First-principles data

HSE gives a V_Se× center (next to 2 Ga) in tetragonal AlGa₃In₄Se₈ (P4̄2m) (32-atom supercell) a mean density of states in a window of roughly ±0.4 eV centred on E_F of 0.112 states/eV per atom.
LDA gives MnNiP (P-62m) a mean density of states in a window of roughly ±0.4 eV centred on E_F of 0.754 states/eV per atom, a spin polarisation of the electronic states near the Fermi level of -35.85 % and a largest local magnetic moment (spin contribution) of 2.088 μB.
vdW-DF3-opt1 gives TcPtO4 (P21/c) a mean density of states in a window of roughly ±0.4 eV centred on E_F of 0.527 states/eV per atom.
HSE gives hexagonal GaNbTiC (P6̄m2) a mean density of states in a window of roughly ±0.4 eV centred on E_F of 0.244 states/eV per atom.
HSE gives hexagonal GaAg₃Au₃ (P6₃/m) a mean density of states in a window of roughly ±0.4 eV centred on E_F of 0.227 states/eV per atom.
r²SCAN gives Hf substituting for Ni in NiAl2O4 (I41/amd) (1 in 4) (remark: doubtful: the cells may be in different spin or electronic states, so their differences needn't come from the stated change) a mean density of states in a window of roughly ±0.4 eV centred on E_F of 0.114 states/eV per atom and a largest local magnetic moment (spin contribution) of 1.319 μB.
r²SCAN predicts that cubic Al₃Fe₅ (Im3̄m) has a mean density of states in a window of roughly ±0.4 eV centred on E_F of 0.792 states/eV per atom, a spin polarisation of the electronic states near the Fermi level of -54.39 % and a largest local magnetic moment (spin contribution) of 2.712 μB.
HSE gives cubic InAuAg₂ (Fm3̄m) a mean density of states in a window of roughly ±0.4 eV centred on E_F of 0.225 states/eV per atom.
r2SCAN+D3(BJ)-ATM+SOC gives orthorhombic RuNb₂ (Fmmm) (remark: doubtful: the average over energy may be far from the value at the Fermi level itself, and can even change the other way) a mean density of states in a window of roughly ±0.4 eV centred on E_F of 0.833 states/eV per atom.
r2SCAN+rVV10 predicts that tetragonal In₂Rh (P4/mmm) has a mean density of states in a window of roughly ±0.4 eV centred on E_F of 0.461 states/eV per atom.
GGA-PBEsol predicts that bcc Hf has a mean density of states in a window of roughly ±0.4 eV centred on E_F of 1.815 states/eV per atom, a stiffness matrix element C11 of 87.02 GPa, a stiffness matrix element C12 of 116.9 GPa and a stiffness matrix element C44 of 54.42 GPa.
vdW-DF2 gives In substituting for Ga in Zr2GaC (R3m) (1 in 7) a mean density of states in a window of roughly ±0.4 eV centred on E_F of 0.452 states/eV per atom.
LDA gives trigonal TaHfTiSe₆ (P3m1) a mean density of states in a window of roughly ±0.4 eV centred on E_F of 0.379 states/eV per atom.
r²SCAN gives orthorhombic AlMn₆V₅ (Immm) (remark: doubtful) a mean density of states in a window of roughly ±0.4 eV centred on E_F of 0.469 states/eV per atom, a spin polarisation of the electronic states near the Fermi level of 19.27 % and a largest local magnetic moment (spin contribution) of 2.814 μB.
HISS predicts that a S_Te center (next to 4 Ag and 2 Bi) in monoclinic BiAg₃Te₄ (C2/m) (site fraction 1/12) has a mean density of states in a window of roughly ±0.4 eV centred on E_F of 0.337 states/eV per atom.
HSE12s predicts that a Hf_Y center (next to 2 Al and 6 Zn) in orthorhombic AlZn₃Y₄ (Pmmm) (site fraction 1/16) has a mean density of states in a window of roughly ±0.4 eV centred on E_F of 0.590 states/eV per atom.
rVV10 gives tetragonal NiMoNb₄ (P4/mmm) a mean density of states in a window of roughly ±0.4 eV centred on E_F of 1.022 states/eV per atom.
SCAN+rVV10 gives hexagonal V₂Nb (P6₃/mmc) a mean density of states in a window of roughly ±0.4 eV centred on E_F of 1.006 states/eV per atom.
GGA-PBEsol gives a neutral As vacancy in CdSiAs2 (P-4m2) (32-atom cell) a mean density of states in a window of roughly ±0.4 eV centred on E_F of 0.239 states/eV per atom.
vdW-DF predicts that orthorhombic Zn₃Ir₃Mg₂ (Amm2) has a mean density of states in a window of roughly ±0.4 eV centred on E_F of 0.522 states/eV per atom.
LDA gives a S_B center in AlB2-type VB₂ (P6/mmm) (site fraction 1/16) a mean density of states in a window of roughly ±0.4 eV centred on E_F of 0.545 states/eV per atom.
GGA-PBEsol gives a V_Nb× center (site 1 of 3) in trigonal Al₂Mo₃Nb₃C₄ (P3m1) (48-atom supercell) (remark: doubtful: the cells may differ in a second way, such as a distortion that only some of them made, so their differences needn't come from the stated change) a mean density of states in a window of roughly ±0.4 eV centred on E_F of 0.483 states/eV per atom.
r²SCAN predicts that an Ir_Pt center in Cr3Si-type PtTi₃ (x_Ir = 25%) has a mean density of states in a window of roughly ±0.4 eV centred on E_F of 1.196 states/eV per atom.
HSE12 gives a Se_S center in NiAs-type TiS (x_Se = 4.17%) a mean density of states in a window of roughly ±0.4 eV centred on E_F of 0.315 states/eV per atom.
r2SCAN+D3(BJ)+SOC gives CdI2-type ZrTe₂ a mean density of states in a window of roughly ±0.4 eV centred on E_F of 0.253 states/eV per atom.
r2SCAN+rVV10 predicts that a Ni_Au center in L11-ordered CuAu (site fraction 1/16) has a mean density of states in a window of roughly ±0.4 eV centred on E_F of 0.318 states/eV per atom.
WC gives antiperovskite ZnCo₃C a mean density of states in a window of roughly ±0.4 eV centred on E_F of 0.953 states/eV per atom, a spin polarisation of the electronic states near the Fermi level of -27.44 % and a largest local magnetic moment (spin contribution) of 0.372 μB.
HSE gives an Al_Si center (site 1 of 3) in trigonal Mo₂Ti₃Si₃C₈ (P3m1) (x_Al = 8.33%) a mean density of states in a window of roughly ±0.4 eV centred on E_F of 0.237 states/eV per atom.
OFR2 predicts that a V_Hf× center in rhombohedral Hf₆NO (R3̄) (32-atom supercell) has a mean density of states in a window of roughly ±0.4 eV centred on E_F of 0.620 states/eV per atom.
r2SCAN+D3(BJ)-ATM predicts that a Hf_Ta center in tetragonal Rh₆VTa (P4/mmm) (site fraction 1/4) has a mean density of states in a window of roughly ±0.4 eV centred on E_F of 0.610 states/eV per atom.
HSE12 predicts that a neutral Ge vacancy (next to 4 Ge, 5 Pd and 1 Zr) in ZrPd3Ge3Si (Pm) (32-atom cell) has a mean density of states in a window of roughly ±0.4 eV centred on E_F of 0.357 states/eV per atom.
GGA-PBEsol predicts that IrNiO4 (I41md) has a mean density of states in a window of roughly ±0.4 eV centred on E_F of 0.648 states/eV per atom, a spin polarisation of the electronic states near the Fermi level of -1.28 % and a largest local magnetic moment (spin contribution) of 0.177 μB.